DFT-r2SCAN predicts that Ag segregated at the fcc Cu Σ5 (310)[001] symmetric tilt GB (substituting for Cu, 1.24 solute atoms per nm²) has a d_min(Ag-Cu) of 2.66 Å, a Bader charge on the silver solute of -0.03 e and an expansion normal to the boundary relative to the clean boundary of 0.03 Å.